Calculated properties

Q: What does DFT (r2SCAN) give for La2Au5Sn3 (P-4m2)?
A: The net spin moment is 0.00 μB/atom.

Q: What does r2SCAN+U give for Ruddlesden–Popper Sr3Ti2O7 (I4/mmm)?
A: The calculated density is 5.03 g/cm^3 and the decomposition energy ΔE$_{d}$ (compound minus competing phases) is -2 meV per atom.

Q: What does DFT (r2SCAN) give for trigonal scandium magnesium carbide Sc$_{2}$Mg$_{2}$C (P-3m1) (remark: the magnetic order is undecided)?
A: The net spin moment is 0.17 μB/atom.

Q: What does DFT (r2SCAN) give for tetragonal calcium iridium gallium germanide CaIr$_{2}$GaGe (P4/nmm)?
A: The bulk modulus B$_{0}$ is 146 GPa.

Q: What does DFT (r2SCAN) give for a (110) slab of tetragonal Ga$_{2}$TeSe$_{2}$ (I4$_{1}$md)?
A: The ionization energy is 5.64 eV.

Q: What does learned potential, on a structure that it relaxed and DFT didn't give for a (114) slab of orthorhombic manganese palladium germanide MnPd$_{3}$Ge$_{2}$ (Pnma)?
A: The hydrogen adsorption energy predicted by a machine-learning interatomic potential on a structure optimised by the potential rather than by DFT is -0.36 eV.

Q: What does r2SCAN+U give for brownmillerite-type Ca$_{2}$MnFeO$_{5}$?
A: The bulk modulus B$_{0}$ is 134 GPa.

Task: estimate the r2SCAN+rVV10 result for PdZnIn (Pnma).
Answer: bulk modulus B$_{0}$ 113 GPa

Task: estimate the DFT (r2SCAN) result for the neutral point defect V$_{Ga}$ in tetragonal intermetallic NaPt$_{4}$Ga$_{2}$ (P4$_{2}$/mnm).
Answer: M$_{tot}$(with vacancy) − M$_{tot}$(pristine) 0.00 μ_B

Q: What does DFT (r2SCAN) give for AgZn2BO4 (I-4)?
A: The calculated density is 6.16 g/cm^3, the decomposition energy ΔE$_{d}$ (compound minus competing phases) is 141 meV per atom and the cohesive energy (E$_{coh}$) is 4.46 eV atom⁻¹.

Q: What does DFT (r2SCAN) give for the point defect S$_{i}$ in monoclinic yttrium zirconium nitride Y$_{5}$ZrN$_{6}$ (C2/m) (remark: with one N atom pushed out of its site, with the framework broken)?
A: The binding energy (BE) of one additional S atom is -1.98 eV.

Task: estimate the DFT (r2SCAN) result for orthorhombic intermetallic Mn$_{4}$Fe$_{3}$Al (Immm).
Answer: bulk modulus B$_{0}$ 111 GPa